First-principles data

According to r²SCAN, RhCo3Ni2Ga6 (I4/mmm) (on the lattice of RhCo3Ni2Al6) (remark: doubtful) has a magnetization M of 0.27 μ_B/atom. According to HSE12s, Zr2Ti2S7Se (Cm) (at 4 GPa) has a computed smallest direct gap of 0.249 eV.